Simulation summary

Sc3As2Se in P63/mmc, hexagonal
functional: PET-OMat-S (machine-learned potential)
arithmetic mean of the Voigt and Reuss shear moduli: 51.24 GPa
Hill-averaged Young's modulus: 126.6 GPa
elastic stiffness c11: 138.5 GPa
elastic stiffness c12: 46.75 GPa
elastic stiffness c13: 52.21 GPa
elastic stiffness c33: 139.2 GPa